First-principles data

harmonic transition-state theory on RPBE//rev-vdW-DF2 run on reaction SiH3CH3* → CH3* + SiH3* on Si-terminated PtSi(011) (axes b < a < c) precovered with 15.8 Si per nm², 1.58 nm² cell (remark: the search may have missed a lower arrangement of the layer; the reactant is unbound in this method, so this means little) finished: log10(k1/s⁻¹), forward step, T = 200 °C = -8.7, log10(k1/s⁻¹), forward step, T = 300 °C = -5.1, log10(k1/s⁻¹), forward step, T = 400 °C = -2.6
harmonic transition-state theory on r²SCAN+rVV10//rev-vdW-DF2 run on reaction Ni(Me-amd)2* → Ni(Me-amd)* + Me-amd* on Ni/Si-terminated NiSi(111) precovered with 1.3 Me-amd per nm², 1.54 nm² cell, Me-amd: N,N'-dimethylacetamidinate (remark: the same calculation in rev-vdW-DF2 missed its lab check on clean surfaces' barriers; the surface itself rearranges; may be too fast, as any rise to the separated fragments isn't counted) finished: log10(k1/s⁻¹), forward step, T = 200 °C = 6.8, log10(k1/s⁻¹), forward step, T = 300 °C = 8.0, log10(k1/s⁻¹), forward step, T = 400 °C = 8.8, log10 of the reactive uptake coefficient at 300 °C, excluding site blocking by the layer = 0.0
harmonic transition-state theory on rev-vdW-DF2 run on PtF4(ads) → PtF3(ads) + F(ads) on the Pt(111) surface (remark: this method missed its lab check on barriers) finished: log10(k1/s⁻¹), forward step, T = 200 °C = 6.2, log10(k1/s⁻¹), forward step, T = 300 °C = 7.3, log10(k1/s⁻¹), forward step, T = 400 °C = 8.1, log10 of the reverse rate coefficient in s⁻¹ per surface site at 300 °C, for unit coverages of the reacting species = 6.6
harmonic transition-state theory on RPBE//rev-vdW-DF2 run on Mo(PF3)6* → Mo(PF3)5* + PF3* on CO-precovered Mo(110) (8.0 CO/nm²), 1.75 nm² cell (remark: may be too fast, as any rise to the separated fragments isn't counted; the reactant is unbound in this method, so this means little) finished: log10(k1/s⁻¹), forward step, T = 200 °C = -2.4, log10(k1/s⁻¹), forward step, T = 300 °C = 0.4, log10(k1/s⁻¹), forward step, T = 400 °C = 2.4
harmonic transition-state theory on optB88-vdW//rev-vdW-DF2 run on reaction Cu(dmap)* → Cu* + dmap* on Al/Cu-terminated θ-CuAl2(101), dmap: 1-dimethylamino-2-propoxide (remark: the same calculation in rev-vdW-DF2 missed its lab check on barriers) finished: log10(k1/s⁻¹), forward step, T = 200 °C = 9.3, log10(k1/s⁻¹), forward step, T = 300 °C = 9.9, log10(k1/s⁻¹), forward step, T = 400 °C = 10.3, log10 of the reverse rate coefficient in s⁻¹ per surface site at 300 °C, for unit coverages of the reacting species = 8.1
harmonic transition-state theory on RPBE//rev-vdW-DF2 run on the reaction Ta(CH3)3(NH2)Cl2* → Ta(CH3)3(NH)Cl2* + H* on N-terminated ε-TaN(10-11) (remark: a bond is so stretched that an adsorbate may be little more than its pieces; a pose with a barely broken bond is lower) finished: log10(k1/s⁻¹), forward step, T = 200 °C = -7.1, log10(k1/s⁻¹), forward step, T = 300 °C = -3.5, log10(k1/s⁻¹), forward step, T = 400 °C = -0.9
harmonic transition-state theory on rev-vdW-DF2 run on the reaction Hf(N(CH3)2)3(NH)* → Hf(N(CH3)2)3N* + H* on Hf/N-terminated HfN(100) (remark: this method missed its lab check on barriers) finished: log10(k1/s⁻¹), forward step, T = 200 °C = -3.4, log10(k1/s⁻¹), forward step, T = 300 °C = -0.6, log10(k1/s⁻¹), forward step, T = 400 °C = 1.3, log10 of the reverse rate coefficient in s⁻¹ per surface site at 300 °C, for unit coverages of the reacting species = 0.6
harmonic transition-state theory on rev-vdW-DF2 run on the reaction CH2NC(CH3)NCH* → CHNC(CH3)NCH* + H* on Al/Ru-terminated RuAl(110) (remark: this method missed its lab check on barriers) finished: log10(k1/s⁻¹), forward step, T = 200 °C = 12.2, log10(k1/s⁻¹), forward step, T = 300 °C = 12.4, log10(k1/s⁻¹), forward step, T = 400 °C = 12.6, log10 of the reverse rate coefficient in s⁻¹ per surface site at 300 °C, for unit coverages of the reacting species = 8.3
harmonic transition-state theory on r²SCAN+rVV10//rev-vdW-DF2 run on Si2H6* + F* → SiH3SiH2* + HF* step on Si-terminated TiSi2(111) in the C54 structure at 15.4 nm⁻² F precoverage, 1.36 nm² cell (remark: the same calculation in rev-vdW-DF2 missed its lab check on clean surfaces' barriers; the surface itself rearranges; the layer rearranges into a lower form than its reference; it may split as it lands; an adsorbed state may be short-lived; the layer has a lower arrangement that the search missed; may include a further rebuilding of the surface) finished: common logarithm of the rate constant of the forward reaction in s⁻¹ per site, at 200 °C and unit coverages = -12.8, common logarithm of the rate constant of the forward reaction in s⁻¹ per site, at 300 °C and unit coverages = -8.6, common logarithm of the rate constant of the forward reaction in s⁻¹ per site, at 400 °C and unit coverages = -5.6
harmonic transition-state theory on r²SCAN+rVV10//rev-vdW-DF2 run on HCOOH(ads) → HCO(ads) + OH(ads) on Ru(10-15) at a 1,3-cyclohexadiene precoverage of 1.2 nm⁻², 1.69 nm² cell, chd: 1,3-cyclohexadiene (remark: the same calculation in rev-vdW-DF2 missed its lab check on clean surfaces' barriers) finished: log10(k1/s⁻¹), forward step, T = 200 °C = 8.5, log10(k1/s⁻¹), forward step, T = 300 °C = 9.3, log10(k1/s⁻¹), forward step, T = 400 °C = 9.9, log10 of the reverse rate coefficient in s⁻¹ per surface site at 300 °C, for unit coverages of the reacting species = 0.4
harmonic transition-state theory on rev-vdW-DF2 run on reaction Rh(EtCp)(cod)* → Rh(cod)* + (EtCp)* on Rh(111) precovered with 10.2 H per nm², 1.57 nm² cell, cod: 1,5-cyclooctadiene (remark: this method missed its lab check on clean surfaces' barriers; the path may rise further; only an estimate, as no saddle converged; may be too fast, as any rise to the separated fragments isn't counted) finished: log10(k1/s⁻¹), forward step, T = 200 °C = 8.0, log10(k1/s⁻¹), forward step, T = 300 °C = 8.7, log10(k1/s⁻¹), forward step, T = 400 °C = 9.2
harmonic transition-state theory on rev-vdW-DF2 run on scission of surface-bound CH3CH2CCHCCHCH into surface-bound CHCHCCHC and C2H5 on the Co/Si termination of CoSi2(110) (remark: this method missed its lab check on barriers) finished: log10(k1/s⁻¹), forward step, T = 200 °C = -1.7, log10(k1/s⁻¹), forward step, T = 300 °C = 0.8, log10(k1/s⁻¹), forward step, T = 400 °C = 2.6, log10 of the reverse rate coefficient in s⁻¹ per surface site at 300 °C, for unit coverages of the reacting species = 5.6
harmonic transition-state theory on r²SCAN+rVV10//rev-vdW-DF2 run on reaction SiHCl3* → SiHCl2* + Cl* on Co/Si-terminated CoSi(100) precovered with 1.9 (EtCp) per nm², 1.56 nm² cell (remark: the same calculation in rev-vdW-DF2 missed its lab check on clean surfaces' barriers; it may split as it lands; DFT didn't follow the whole path; the slab's lower magnetic state isn't used) finished: log10(k1/s⁻¹), forward step, T = 200 °C = 9.8, log10(k1/s⁻¹), forward step, T = 300 °C = 10.2, log10(k1/s⁻¹), forward step, T = 400 °C = 10.6
harmonic transition-state theory on rev-vdW-DF2 run on HCOOH* → COOH* + H* on Ir(211) with 1.6 hfac ligands per nm² preadsorbed, 1.82 nm² cell, hfac: hexafluoroacetylacetonate (remark: this method missed its lab check on clean surfaces' barriers; the barrier may be too high, as the path starts above the reactants' lowest state; the path may rise further; only an estimate, as no saddle converged) finished: log10(k1/s⁻¹), forward step, T = 200 °C = 6.5, log10(k1/s⁻¹), forward step, T = 300 °C = 7.5, log10(k1/s⁻¹), forward step, T = 400 °C = 8.2, log10 of the reverse rate coefficient in s⁻¹ per surface site at 300 °C, for unit coverages of the reacting species = 0.2
harmonic transition-state theory on RPBE//rev-vdW-DF2 run on TaF5* + H* → TaF4* + HF* on Si-terminated TaSi2(10-12) with a H precoverage of 13.8 per nm², 1.53 nm² cell (remark: the surface itself rearranges; the barrier may be too high, as the path starts above the reactants' lowest state; the layer rearranges into a higher form than its reference, and a lower one may exist; the barrier may be too low, as DFT didn't follow the whole path; DFT didn't follow the whole path; may be too fast, as any rise to the separated fragments isn't counted) finished: common logarithm of the rate constant of the forward reaction in s⁻¹ per site, at 200 °C and unit coverages = -13.5, common logarithm of the rate constant of the forward reaction in s⁻¹ per site, at 300 °C and unit coverages = -8.9, common logarithm of the rate constant of the forward reaction in s⁻¹ per site, at 400 °C and unit coverages = -5.6
harmonic transition-state theory on rev-vdW-DF2 run on H loss from SiH3N(CH3)2* to give SiH2N(CH3)2* and H* on the Si-terminated (112) facet of tetragonal-phase WSi2 already carrying 8.0 Cl adatoms per nm², 1.24 nm² cell (remark: this method missed its lab check on clean surfaces' barriers; the surface itself rearranges; the layer has a lower arrangement that the search missed; may include a further rebuilding of the surface; may be too fast, as any rise to the separated fragments isn't counted) finished: log10(k1/s⁻¹), forward step, T = 200 °C = -4.5, log10(k1/s⁻¹), forward step, T = 300 °C = -1.7, log10(k1/s⁻¹), forward step, T = 400 °C = 0.2
harmonic transition-state theory on RPBE//rev-vdW-DF2 run on the reaction NiO(iPr-dad)* → NiO* + iPr-dad* on Ni(111), iPr-dad: 1,4-diisopropyl-1,4-diazabutadiene finished: log10(k1/s⁻¹), forward step, T = 200 °C = -1.1, log10(k1/s⁻¹), forward step, T = 300 °C = 1.4, log10(k1/s⁻¹), forward step, T = 400 °C = 3.1, log10 of the reverse rate coefficient in s⁻¹ per surface site at 300 °C, for unit coverages of the reacting species = 8.5
harmonic transition-state theory on RPBE//rev-vdW-DF2 run on the reaction MoOI3* → MoI3* + O* on Mo/Si-terminated tetragonal MoSi2(110) (remark: the barrier may be far too high, as the top wasn't joined to the reactant; no saddle, as the path falls straight to the products) finished: log10(k1/s⁻¹), forward step, T = 200 °C = 4.1, log10(k1/s⁻¹), forward step, T = 300 °C = 5.5, log10(k1/s⁻¹), forward step, T = 400 °C = 6.5, log10 of the reverse rate coefficient in s⁻¹ per surface site at 300 °C, for unit coverages of the reacting species = 7.2
harmonic transition-state theory on rev-vdW-DF2 run on the reaction Mo(OH)Cl4* → MoCl4* + OH* on Si-terminated Mo5Si3(110) (remark: this method missed its lab check on barriers) finished: log10(k1/s⁻¹), forward step, T = 200 °C = 10.6, log10(k1/s⁻¹), forward step, T = 300 °C = 11.1, log10(k1/s⁻¹), forward step, T = 400 °C = 11.5
harmonic transition-state theory on r²SCAN+rVV10//rev-vdW-DF2 run on reaction SiH2I2* → SiHI2* + H* on Si-terminated MnP-type RhSi(011) (axes b < a < c) precovered with 10.1 F per nm², 1.58 nm² cell (remark: the same calculation in rev-vdW-DF2 missed its lab check on clean surfaces' barriers; the surface itself rearranges; the layer rearranges into a lower form than its reference; the layer has a lower arrangement that the search missed; the barrier may be too high, as the path starts above the reactants' lowest state; counts from the reactant's rearranged layer; the top may be too high, as its layer is in a higher form than the reactant's; may include a further rebuilding of the surface) finished: log10(k1/s⁻¹), forward step, T = 200 °C = -12.9, log10(k1/s⁻¹), forward step, T = 300 °C = -8.5, log10(k1/s⁻¹), forward step, T = 400 °C = -5.4
harmonic transition-state theory on optB88-vdW//rev-vdW-DF2 run on CH3CH2I(ads) → CH3CHI(ads) + H(ads) on the W(110) surface (remark: the same calculation in rev-vdW-DF2 missed its lab check on barriers; the path may rise further; only an estimate, as no saddle converged; a reactant or product has no intact minimum; further bonds break past the saddle) finished: log10(k1/s⁻¹), forward step, T = 200 °C = 10.7, log10(k1/s⁻¹), forward step, T = 300 °C = 10.9, log10(k1/s⁻¹), forward step, T = 400 °C = 11.0, reactive sticking coefficient at 300 °C (log10) = 0.0
harmonic transition-state theory on rev-vdW-DF2 run on the reaction Mo(OH)Cl4* + H* → MoCl4* + H2O* on Mo/N-terminated β-Mo2N(001) (remark: this method missed its lab check on barriers; only an estimate, as no saddle converged) finished: common logarithm of the rate constant of the forward reaction in s⁻¹ per site, at 200 °C and unit coverages = -4.6, common logarithm of the rate constant of the forward reaction in s⁻¹ per site, at 300 °C and unit coverages = -1.3, common logarithm of the rate constant of the forward reaction in s⁻¹ per site, at 400 °C and unit coverages = 1.0, log10 of the reverse rate coefficient in s⁻¹ per surface site at 300 °C, for unit coverages of the reacting species = 2.2
harmonic transition-state theory on r²SCAN+rVV10//rev-vdW-DF2 run on the reaction Al(C2H5)3* → Al(C2H5)2* + C2H5* on Al/Rh-terminated RhAl(110) precovered with 15.8 Rh per nm², 1.01 nm² cell (remark: the same calculation in rev-vdW-DF2 missed its lab check on clean surfaces' barriers; an adsorbed state may be short-lived; it may split as it lands; may be too fast, as any rise to the separated fragments isn't counted) finished: log10(k1/s⁻¹), forward step, T = 200 °C = 11.4, log10(k1/s⁻¹), forward step, T = 300 °C = 11.7, log10(k1/s⁻¹), forward step, T = 400 °C = 11.8
harmonic transition-state theory on optB88-vdW//rev-vdW-DF2 run on reaction SiH2I2* → SiH2I* + I* on Si-terminated Mo3Si(110) precovered with 5.9 I per nm², 1.35 nm² cell (remark: the same calculation in rev-vdW-DF2 missed its lab check on clean surfaces' barriers; only an estimate, as no saddle converged) finished: log10(k1/s⁻¹), forward step, T = 200 °C = -6.7, log10(k1/s⁻¹), forward step, T = 300 °C = -3.4, log10(k1/s⁻¹), forward step, T = 400 °C = -1.1, log10 of the reverse rate coefficient in s⁻¹ per surface site at 300 °C, for unit coverages of the reacting species = 9.7